DFT results

r2SCAN meta-GGA run on CdAlNpO6 [P-31c, trigonal] finished: field gradient Vzz (Cd) = -0.75 ×10²¹ V/m², field gradient's asymmetry (Cd) = 0.00, field gradient Vzz (Al) = 0.107 ×10²¹ V/m², field gradient's asymmetry (Al) = 0.00, quadrupole coupling size (Al) = 0.378 MHz, highest NQR line (Al) = 0.113 MHz
r2SCAN+rVV10 run on Cs4RaCl6 [R-3c, rhombohedral] finished: field gradient Vzz (Ra) = -1.22 ×10²¹ V/m², field gradient's asymmetry (Ra) = 0.00, field gradient Vzz (Cl) = 0.71 ×10²¹ V/m², field gradient's asymmetry (Cl) = 0.89, quadrupole coupling size (Cl) = 1.41 MHz, highest NQR line (Cl) = 0.790 MHz
r2SCAN+U run on NaUF5 [P21/c, monoclinic] finished: field gradient Vzz (Na) = 1.24 ×10²¹ V/m², field gradient's asymmetry (Na) = 0.40, quadrupole coupling size (Na) = 3.12 MHz, highest NQR line (Na) = 1.60 MHz
r2SCAN+rVV10 run on Ca2Ag3Cl8 [C2/m, monoclinic] finished: field gradient Vzz (Ca) = -0.86 ×10²¹ V/m², field gradient's asymmetry (Ca) = 0.98, quadrupole coupling size (Ca) = 0.849 MHz, highest NQR line (Ca) = 0.163 MHz
r2SCAN meta-GGA run on HfTiN [Cmmm, orthorhombic] finished: field gradient Vzz (Hf) = 19.0 ×10²¹ V/m², field gradient's asymmetry (Hf) = 0.69, quadrupole coupling size (Hf) = 1552 MHz, highest NQR line (Hf) = 316 MHz, field gradient Vzz (Ti) = 5.05 ×10²¹ V/m², field gradient's asymmetry (Ti) = 0.56
r2SCAN meta-GGA run on Rb2MgMnH6 [P-3m1] finished: field gradient Vzz (Rb) = 4.59 ×10²¹ V/m², field gradient's asymmetry (Rb) = 0.26, quadrupole coupling size (Rb) = 14.8 MHz, highest NQR line (Rb) = 7.49 MHz, field gradient Vzz (Mg) = -4.31 ×10²¹ V/m², field gradient's asymmetry (Mg) = 0.05
r2SCAN meta-GGA run on AgRuO3 [R-3] finished: field gradient Vzz (Ag) = 1.24 ×10²¹ V/m², field gradient's asymmetry (Ag) = 0.00, field gradient Vzz (Ru) = 5.96 ×10²¹ V/m², field gradient's asymmetry (Ru) = 0.00, quadrupole coupling size (Ru) = 66.3 MHz, highest NQR line (Ru) = 19.9 MHz
r2SCAN meta-GGA run on Zr2TiNi3PdAs4 [Pm] finished: field gradient Vzz (Ti) = -1.56 ×10²¹ V/m², field gradient's asymmetry (Ti) = 0.83, quadrupole coupling size (Ti) = 9.33 MHz, highest NQR line (Ti) = 1.85 MHz
r2SCAN+U run on Ba2Bi2CuZnF14 [C2/c] finished: field gradient Vzz (Zn) = -4.98 ×10²¹ V/m², field gradient's asymmetry (Zn) = 0.74, quadrupole coupling size (Zn) = 14.7 MHz, highest NQR line (Zn) = 4.06 MHz
r2SCAN+U run on MgMn6Nb4O18 [P3, trigonal] finished: field gradient Vzz (Mg) = 0.55 ×10²¹ V/m², field gradient's asymmetry (Mg) = 0.00, quadrupole coupling size (Mg) = 2.64 MHz, highest NQR line (Mg) = 0.792 MHz
r2SCAN meta-GGA run on Hf4CuSi4 [C2/m] finished: field gradient Vzz (Cu) = -3.02 ×10²¹ V/m², field gradient's asymmetry (Cu) = 0.06, quadrupole coupling size (Cu) = 16.0 MHz, highest NQR line (Cu) = 8.03 MHz
r2SCAN+U run on MnSnGeO6 [P42nm, tetragonal] finished: field gradient Vzz (Mn) = -1.01 ×10²¹ V/m², field gradient's asymmetry (Mn) = 0.39, quadrupole coupling size (Mn) = 8.04 MHz, highest NQR line (Mn) = 2.34 MHz, field gradient Vzz (Sn) = -5.03 ×10²¹ V/m², field gradient's asymmetry (Sn) = 0.94
r2SCAN+rVV10 run on FrAsS3 [Immm, orthorhombic] finished: field gradient Vzz (Fr) = 12.8 ×10²¹ V/m², field gradient's asymmetry (Fr) = 0.61, field gradient Vzz (As) = -11.7 ×10²¹ V/m², field gradient's asymmetry (As) = 0.52, quadrupole coupling size (As) = 87.7 MHz, highest NQR line (As) = 45.8 MHz
r2SCAN+rVV10 run on C32H24N2O8Rh2 [C2/m, monoclinic] finished: field gradient Vzz (N) = -7.52 ×10²¹ V/m², field gradient's asymmetry (N) = 0.37, quadrupole coupling size (N) = 3.71 MHz, highest NQR line (N) = 3.13 MHz, field gradient Vzz (Rh) = -15.6 ×10²¹ V/m², field gradient's asymmetry (Rh) = 0.25
r2SCAN meta-GGA run on Li3Ca2USe6 [C2/m, monoclinic] finished: field gradient Vzz (Ca) = 0.52 ×10²¹ V/m², field gradient's asymmetry (Ca) = 0.49, quadrupole coupling size (Ca) = 0.509 MHz, highest NQR line (Ca) = 0.106 MHz
r2SCAN meta-GGA run on PbSbO(PO4) [P-1, triclinic] finished: field gradient Vzz (Pb) = -13.4 ×10²¹ V/m², field gradient's asymmetry (Pb) = 0.88, field gradient Vzz (Sb) = -44.3 ×10²¹ V/m², field gradient's asymmetry (Sb) = 0.27, quadrupole coupling size (Sb) = 582 MHz, highest NQR line (Sb) = 172 MHz